Calculated properties

We ran the study of a defect (r2SCAN+rVV10, against HSE06's band edges) on an Al interstitial defect (Al_i) in ordered In0.75Ga0.25Sb (space group P-43m) and found that its ΔHf of the defect at EF = E_VBM + Eg/2 in its most favorable growth limit is 1.86 eV and its formation energy of the interstitial with the Fermi level at midgap, referenced to the pure element is 1.78 eV.
We ran the study of a defect (r2SCAN, against HSE06's band edges) on an In dopant on a Si site (In_Si) in 4H-SiC and found that its ΔHf of the defect at EF = E_VBM + Eg/2 in its most favorable growth limit is 3.16 eV and its defect formation energy E_f (most stable site, EF at mid-gap, growth conditions favoring the defect) is 3.16 eV.
When a Te interstitial defect (Te_i) in ordered BeSnAs0.5P1.5 (space group C2) is calculated with the study of a defect (r2SCAN, against HSE06's band edges), the ΔHf of the defect at EF = E_VBM + Eg/2 in its most favorable growth limit is 4.82 eV and the formation energy of the interstitial with the Fermi level at midgap, referenced to the pure element is 4.30 eV.
We ran the study of a defect (r2SCAN+rVV10, against HSE06's band edges) on a Sr dopant on a Sb site (Sr_Sb) in ordered Sb2Se2.625S0.375 (space group P-1) and found that its ΔHf of the defect at EF = E_VBM + Eg/2 in its most favorable growth limit is 0.49 eV.
We ran the study of a defect (r2SCAN+rVV10, against HSE06's band edges) on a Sb dopant on a Te site (Sb_Te) in ordered Sn0.125Ge0.875Te (space group R3m) and found that its ΔHf of the defect at EF = E_VBM + Eg/2 in its most favorable growth limit is 0.26 eV.
When a Li dopant on a Zn site (Li_Zn) in ZnInAsSe (space group R3m) is calculated with the study of a defect (r2SCAN+rVV10, against HSE06's band edges), the ΔHf of the defect at EF = E_VBM + Eg/2 in its most favorable growth limit is 0.15 eV.
We ran the study of a defect (r2SCAN, against HSE06's band edges) on interstitial Br in orthorhombic GeS2 (space group Fdd2) and found that its ΔHf of the defect at EF = E_VBM + Eg/2 in its most favorable growth limit is 2.09 eV and its formation energy of the interstitial with the Fermi level at midgap, referenced to the pure element is 1.01 eV.
When a Mg interstitial defect (Mg_i) in SnSe5 (space group C2/m) is calculated with the study of a defect (r2SCAN+rVV10, against HSE06's band edges), the ΔHf of the defect at EF = E_VBM + Eg/2 in its most favorable growth limit is 0.04 eV and the formation energy of the interstitial with the Fermi level at midgap, referenced to the pure element is -2.97 eV.
When a Sb dopant on a P site (Sb_P) in tetragonal CdP2 is calculated with the study of a defect (r2SCAN, against HSE06's band edges), the ΔHf of the defect at EF = E_VBM + Eg/2 in its most favorable growth limit is 0.46 eV.
When Ga on Te's site in Sr7V4Te12O41 (space group P-1) is calculated with the study of a defect (r2SCAN, against HSE06's band edges), the ΔHf of the defect at EF = E_VBM + Eg/2 in its most favorable growth limit is 1.35 eV.
We ran the study of a defect (r2SCAN, against HSE06's band edges, with one trapped carrier's self-interaction removed) on a Rb dopant on a Sr site (Rb_Sr) in ordered Ba0.25Sr0.75O (space group Pm-3m) and found that its ΔHf of the defect at EF = E_VBM + Eg/2 in its most favorable growth limit is -0.87 eV and its defect formation energy E_f (most stable site, EF at mid-gap, growth conditions favoring the defect) is -0.87 eV.
When a B dopant on a Ge site (B_Ge) in Ag2MgGeSe4 (space group I-4) is calculated with the study of a defect (r2SCAN+rVV10, against HSE06's band edges), the ΔHf of the defect at EF = E_VBM + Eg/2 in its most favorable growth limit is 0.68 eV.
When a Li interstitial defect (Li_i) in M-YTaO4 (space group C2/c) is calculated with the study of a defect (r2SCAN, against HSE06's band edges, with one trapped carrier's self-interaction removed), the ΔHf of the defect at EF = E_VBM + Eg/2 in its most favorable growth limit is -0.32 eV and the formation energy of the interstitial with the Fermi level at midgap, referenced to the pure element is -1.38 eV.
We ran the study of a defect (r2SCAN+rVV10, against HSE06's band edges) on a H interstitial defect (H_i) in SrErAgSe3 (space group Cmcm) and found that its ΔHf of the defect at EF = E_VBM + Eg/2 in its most favorable growth limit is 2.03 eV and its formation energy of interstitial H⁺ with the Fermi level at the valence band maximum is 0.95 eV.
When a Zn interstitial defect (Zn_i) in monoclinic LaTaO4 is calculated with the study of a defect (r2SCAN, against HSE06's band edges), the ΔHf of the defect at EF = E_VBM + Eg/2 in its most favorable growth limit is 0.38 eV and the formation energy of the interstitial with the Fermi level at midgap, referenced to the pure element is 0.38 eV.
We ran the study of a defect (r2SCAN, against HSE06's band edges, with one trapped carrier's self-interaction removed) on Mg on Si's site in BaSiO3 (space group R-3m) and found that its ΔHf of the defect at EF = E_VBM + Eg/2 in its most favorable growth limit is -2.79 eV.
We ran the study of a defect (r2SCAN+rVV10, against HSE06's band edges) on an O interstitial defect (O_i) in AgIn3As2Te2 (space group P-4m2) and found that its ΔHf of the defect at EF = E_VBM + Eg/2 in its most favorable growth limit is 1.75 eV and its formation energy of the interstitial with the Fermi level at midgap, referenced to the pure element is -0.95 eV.
When a Sn dopant on a P site (Sn_P) in Al2BiP (space group I-42d) is calculated with the study of a defect (r2SCAN+rVV10, against HSE06's band edges), the ΔHf of the defect at EF = E_VBM + Eg/2 in its most favorable growth limit is 1.11 eV.
We ran the study of a defect (r2SCAN, against HSE06's band edges) on Sc on Ta's site in weberite-type La3TaO7 (space group Cmcm) and found that its ΔHf of the defect at EF = E_VBM + Eg/2 in its most favorable growth limit is -0.72 eV.
We ran the study of a defect (r2SCAN, against HSE06's band edges, with one trapped carrier's self-interaction removed) on a Na dopant on a Ca site (Na_Ca) in Ca2MgO3 (space group P-3m1) and found that its ΔHf of the defect at EF = E_VBM + Eg/2 in its most favorable growth limit is -1.39 eV and its defect formation energy E_f (most stable site, EF at mid-gap, growth conditions favoring the defect) is -1.39 eV.
We ran the study of a defect (r2SCAN, against HSE06's band edges) on a Cl interstitial defect (Cl_i) in Ag2BeSiS4 (space group I-4) and found that its ΔHf of the defect at EF = E_VBM + Eg/2 in its most favorable growth limit is 2.73 eV and its formation energy of the interstitial with the Fermi level at midgap, referenced to the pure element is 1.48 eV.
When a Zn interstitial defect (Zn_i) in LuTa3O9 (space group P2_1/m) is calculated with the study of a defect (r2SCAN, against HSE06's band edges, with one trapped carrier's self-interaction removed), the ΔHf of the defect at EF = E_VBM + Eg/2 in its most favorable growth limit is -2.08 eV and the formation energy of the interstitial with the Fermi level at midgap, referenced to the pure element is -2.08 eV.
When Ge on P's site in Cd2SnSiP4 (space group I-4) is calculated with the study of a defect (r2SCAN, against HSE06's band edges), the ΔHf of the defect at EF = E_VBM + Eg/2 in its most favorable growth limit is 1.02 eV.
When a Li dopant on a Hg site (Li_Hg) in cinnabar (HgS) (space group P3_221) is calculated with the study of a defect (r2SCAN+rVV10, against HSE06's band edges, with one trapped carrier's self-interaction removed), the ΔHf of the defect at EF = E_VBM + Eg/2 in its most favorable growth limit is 0.46 eV.